First-principles data

With r²SCAN+D3(BJ), we obtain for Hf3ZrS5Se3 in Pm a cell volume per atom of 23 Å^3/atom.

With PET-OMat-S (machine-learned potential), we obtain for ordered Sn<sub>0.25</sub>Ge<sub>0.75</sub> in #160 a cell volume per atom of 27 Å^3/atom.

Calculations on RhTaO<sub>4</sub> in #109 with DFT (PBEsol) yield a cell volume per atom of 11 Å^3/atom.

With DFT (PBEsol), we obtain for Cu<sub>3</sub>TaSe<sub>3</sub>S in #160 a cell volume per atom of 21 Å^3/atom.